r²SCAN-D4/SMD//B3LYP-D4 gives water attack on cluster-modeled ZnS (Zn(OH)(H₂O)₂-SH) with Zn-S bond rupture in aqueous solution (hydrolytic cleavage in neat water with 3 additional explicit waters) (remark: this method missed its lab check; includes the metal's uptake of water; the metal may hold too few waters) a Gibbs energy of the reactant complex relative to the separated reactants (25 °C) of -20.0 kJ/mol, a Gibbs energy of the transition state relative to the separated reactants (Zn-O forms and Zn-S breaks, 25 °C) of 43.6 kJ/mol and a Gibbs energy of the product complex relative to the separated reactants (25 °C) of 38.3 kJ/mol.

r²SCAN-D4/SMD//B3LYP-D4 gives the aqueous cleavage of the Si-O bond of Si(OH)2-O in the ring Si(OH)2O(SiH2O)4 (a cluster model of SiO2) by F⁻ with NH4⁺ (3 further explicit waters, etchant at 1 mol/L, its parts already together, associative path) (remark: this method missed its lab check) a Gibbs energy of the reactant complex relative to the separated reactants (25 °C) of -3.2 kJ/mol, a Gibbs energy of the first transition state relative to the separated reactants (Si-F forms, 25 °C) of 31.7 kJ/mol, a Gibbs energy of the intermediate relative to the separated reactants (adduct, 25 °C) of 13.7 kJ/mol, a Gibbs energy of the second transition state relative to the separated reactants (Si-O breaks, 25 °C) of 49.3 kJ/mol and a Gibbs energy of the product complex relative to the separated reactants (25 °C) of 16.9 kJ/mol.

r²SCAN-D4/SMD//B3LYP-D4 gives Si–O bond cleavage in Si(OH)₃-OH by H2O in the aqueous phase (associative pathway in pure water, 6 extra explicit H2O) (remark: this method missed its lab check) a Gibbs energy of the reactant complex relative to the separated reactants (25 °C) of -2.2 kJ/mol, a Gibbs energy of the first intermediate relative to the separated reactants (adduct, 25 °C) of 60.7 kJ/mol, a Gibbs energy of the second transition state relative to the separated reactants (2 H transfers, 25 °C) of 61.3 kJ/mol, a Gibbs energy of the second intermediate relative to the separated reactants (adduct, 25 °C) of 48.1 kJ/mol, a Gibbs energy of the third transition state relative to the separated reactants (Si-O breaks, 25 °C) of 49.1 kJ/mol and a Gibbs energy of the product complex relative to the separated reactants (25 °C) of 2.2 kJ/mol.

ωB97M-V/C-PCM//B3LYP-D4 predicts that the wet-etch reaction in which aqueous HF₂⁻ breaks the Si-Si bond of silicon modeled as a SiH(SiH₃)₂-SiH₃ cluster (no extra explicit H2O, [etchant] = 1 M, direct route, no adduct) (remark: this method missed its lab check; with so few waters the separated reactants lie too high, so the etchant seems too reactive) has a Gibbs energy of the reactant complex relative to the separated reactants (25 °C) of 25.0 kJ/mol, a Gibbs energy of the first transition state relative to the separated reactants (Si-F forms and Si-Si breaks, 25 °C) of 84.3 kJ/mol, a Gibbs energy of the intermediate relative to the separated reactants (with the bond broken and a new group on the center, 25 °C) of 80.3 kJ/mol, a Gibbs energy of the second transition state relative to the separated reactants (H transfer, 25 °C) of 80.6 kJ/mol and a Gibbs energy of the product complex relative to the separated reactants (25 °C) of -65.0 kJ/mol.

LC-ωPBE-D3(BJ)/SMD//B3LYP-D4 gives Si–N scission in SiCN by F⁻(aq) with NH₄⁺(aq) (cluster model: Si(CH₃)₃-NHSiH₃) (1 M pre-complexed etchant, +3 explicit H2O, associative route) (remark: this method missed its lab check) a Gibbs energy of the reactant complex relative to the separated reactants (25 °C) of 24.6 kJ/mol, a Gibbs energy of the first transition state relative to the separated reactants (Si-F forms, 25 °C) of 72.5 kJ/mol, a Gibbs energy of the intermediate relative to the separated reactants (adduct, 25 °C) of 47.7 kJ/mol and a Gibbs energy of the product complex relative to the separated reactants (25 °C) of 10.5 kJ/mol.

PBE0-D3(BJ)/SMD//B3LYP-D4 predicts that Si–O bond cleavage in SiF₃-OGa(OH)₂(H₂O) (gallium silicate cluster model) by HF in aqueous solution (1 M etchant, 3 more waters treated explicitly, associative channel) (remark: this method missed its lab check; includes the metal's uptake of water; the metal may hold too few waters; forms with a further bridge, which can be much lower, were left out) has a Gibbs energy of the reactant complex relative to the separated reactants (25 °C) of -17.9 kJ/mol, a Gibbs energy of the first transition state relative to the separated reactants (Si-F forms, 25 °C) of 11.4 kJ/mol, a Gibbs energy of the first intermediate relative to the separated reactants (adduct, 25 °C) of -15.6 kJ/mol, a Gibbs energy of the second transition state relative to the separated reactants (H transfer, 25 °C) of -16.4 kJ/mol, a Gibbs energy of the second intermediate relative to the separated reactants (adduct, 25 °C) of -17.9 kJ/mol and a Gibbs energy of the third transition state relative to the separated reactants (Si-O forms, 25 °C) of 5.6 kJ/mol.

LC-ωPBE-D3(BJ)/SMD//B3LYP-D4 gives the breaking of the Si-O bond in a cluster model of SiO₂, Si(OSiH₃)₃-OH, by H₃PO₄ with H₃O⁺ participation in the aqueous phase (1 M pre-complexed etchant, +3 explicit H2O, associative route) (remark: this method missed its lab check) a Gibbs energy of the reactant complex relative to the separated reactants (25 °C) of 29.2 kJ/mol, a Gibbs energy of the first transition state relative to the separated reactants (Si-O forms and H transfer, 25 °C) of 62.4 kJ/mol, a Gibbs energy of the intermediate relative to the separated reactants (adduct, 25 °C) of 61.2 kJ/mol and a Gibbs energy of the product complex relative to the separated reactants (25 °C) of 13.4 kJ/mol.

LC-ωPBE-D3(BJ)/SMD//B3LYP-D4 predicts that Si(CH₃)(OH)₂–OH + H₃O⁺(aq) (Si–O acid hydrolysis, low-k OSG cluster model) (1 M etchant, 3 more waters treated explicitly, associative channel) (remark: this method missed its lab check; probably too high, as the hydronium must stay beside the bond) has a Gibbs energy of the reactant complex relative to the separated reactants (25 °C) of 25.9 kJ/mol, a Gibbs energy of the intermediate relative to the separated reactants (adduct, 25 °C) of 82.4 kJ/mol and a Gibbs energy of the product complex relative to the separated reactants (25 °C) of 29.2 kJ/mol.